compound	space group	case	method	remark	result
C15 NaPt2	Fd-3m, #227	-	GGA-PBEsol	doubtful	electronic density of states near the Fermi level (within about 0.4 eV) 0.422 states/eV per atom
PtPdSi2	Pmc21	Sn substituting for Si (next to 2 Pd, 4 Pt and 2 Si), under +2.4% of biaxial strain in the (010) plane (on the ordered crystal's own axes), 12.5% Sn	rSCAN	-	electronic density of states near the Fermi level (within about 0.4 eV) 0.254 states/eV per atom
ZrSSe	P63mc, #186	neutral Se-on-Zr antisite defect, 24-atom cell	rev-vdW-DF2	-	electronic density of states near the Fermi level (within about 0.4 eV) 0.236 states/eV per atom
TiSnSe4	P-3m1, #164	neutral Ti-on-Sn antisite defect, 24-atom cell	LDA	-	electronic density of states near the Fermi level (within about 0.4 eV) 0.393 states/eV per atom
ZrMoSe4	P-6m2, #187	Se-site Sb (next to 3 Zr), 1 in 16	rVV10	-	electronic density of states near the Fermi level (within about 0.4 eV) 0.344 states/eV per atom
Y3SeS2	Immm, #71	-	r²SCAN	-	electronic density of states near the Fermi level (within about 0.4 eV) 0.420 states/eV per atom
HfTi3N4	Cmmm	-	LAK	-	electronic density of states near the Fermi level (within about 0.4 eV) 0.391 states/eV per atom
MoN	P63/mmc, #194	-	r²SCAN	-	electronic density of states near the Fermi level (within about 0.4 eV) 0.378 states/eV per atom
NiAs-type ZrTe	-	Zr-site Pb, 1 in 18	revPBE	-	electronic density of states near the Fermi level (within about 0.4 eV) 0.485 states/eV per atom
BaSrSi4	P2/m	neutral Ba vacancy, 24-atom cell	GGA-PBE	-	electronic density of states near the Fermi level (within about 0.4 eV) 0.351 states/eV per atom
TiRu3O8	R-3, #148	neutral vacancy on the O sublattice (next to 2 Ru and 1 Ti), 24-atom cell	GGA-PBEsol	-	electronic density of states near the Fermi level (within about 0.4 eV) 0.681 states/eV per atom
CoNiSi4	R-3m, #166	Si-site In (10-fold site), 1 in 16	LDA	-	electronic density of states near the Fermi level (within about 0.4 eV) 0.226 states/eV per atom
HfZrW4	F-43m, #216	neutral vacancy on the Hf sublattice, 24-atom cell	GGA-PBE	-	electronic density of states near the Fermi level (within about 0.4 eV) 0.753 states/eV per atom
TaTi3Si4	Pmmm	Ag substituting for Ti (site 1 of 3), 1 in 12	GGA-PBE	-	electronic density of states near the Fermi level (within about 0.4 eV) 0.586 states/eV per atom
FeNiB2	Pmn21, #31	-	SCAN	-	electronic density of states near the Fermi level (within about 0.4 eV) 0.394 states/eV per atom
Nb6PtAu	Pm-3, #200	-	GGA-PBE	-	electronic density of states near the Fermi level (within about 0.4 eV) 1.095 states/eV per atom; shear modulus (VRH average) 80.00 GPa; aggregate Young's modulus Y (VRH) 211.2 GPa; Nb3Au–Nb3Pt mixing energy (Pm-3n endmembers as reference) -3.049 meV per atom; Hill-averaged Poisson ratio 0.320; longitudinal sound speed in the polycrystalline material 5.204 km/s
AgAl6	R-3, #148	Ag-site Au, 1 in 4	r²SCAN	-	electronic density of states near the Fermi level (within about 0.4 eV) 0.356 states/eV per atom
Zr3Fe4Sb2	P31m, #157	neutral vacancy on the Zr sublattice, 27-atom cell	GGA-PBEsol	doubtful	electronic density of states near the Fermi level (within about 0.4 eV) 0.984 states/eV per atom; spin polarization near the Fermi level -10.86 %; total magnetic moment per cell 8.05 μ_B; largest local spin magnetic moment μ_spin 2.533 μ_B
Bi2Se	I41/amd	Te substituting for Se, 1 in 8	r²SCAN	-	electronic density of states near the Fermi level (within about 0.4 eV) 0.282 states/eV per atom
LaVGe3	P63/mmc, #194	-	LDA	-	electronic density of states near the Fermi level (within about 0.4 eV) 0.488 states/eV per atom
Ti2HfCN2	P-3m1, #164	Ti-site W, 1 in 8	SCAN	-	electronic density of states near the Fermi level (within about 0.4 eV) 0.297 states/eV per atom
fluorite-type CoSi2	Fm-3m, #225	neutral vacancy on the Si sublattice, 24-atom cell	GGA-PBE	-	electronic density of states near the Fermi level (within about 0.4 eV) 0.453 states/eV per atom
ZrMo3Te8	Pm, #6	Te-site Br (site 3 of 8), 1 in 16	LDA	-	electronic density of states near the Fermi level (within about 0.4 eV) 0.557 states/eV per atom
Ta2Si	I4/mcm, #140	Si-site Sn, 25% Sn	r2SCAN+SOC	-	electronic density of states near the Fermi level (within about 0.4 eV) 0.492 states/eV per atom
Pd6GeSi2	P3	neutral Si vacancy (site 1 of 2), 27-atom cell	GGA-PBE	-	electronic density of states near the Fermi level (within about 0.4 eV) 0.350 states/eV per atom
Co2NiSi6	P-3m1, #164	-	GGA-PBEsol	-	electronic density of states near the Fermi level (within about 0.4 eV) 0.231 states/eV per atom
TaNb3CN3	P4mm, #99	-	GGA-PBE	-	electronic density of states near the Fermi level (within about 0.4 eV) 0.400 states/eV per atom
6H-LiBa3Ru2O9	-	-	GGA-PBE	not the ground state; doubtful	electronic density of states near the Fermi level (within about 0.4 eV) 0.374 states/eV per atom
TiRh3	Pm-3m	-	r²SCAN	-	electronic density of states near the Fermi level (within about 0.4 eV) 0.801 states/eV per atom
Nb2C	P-3m1, #164	-	revPBE	-	electronic density of states near the Fermi level (within about 0.4 eV) 0.501 states/eV per atom
C54 TiSi2	-	-	r²SCAN	-	electronic density of states near the Fermi level (within about 0.4 eV) 0.330 states/eV per atom
IrPt	Pmmn, #59	Pt-site Co, 1 in 16	GGA-PBEsol	-	electronic density of states near the Fermi level (within about 0.4 eV) 1.162 states/eV per atom; spin polarization near the Fermi level -1.35 %; total magnetic moment per cell 1.994 μ_B; largest local spin magnetic moment μ_spin 1.651 μ_B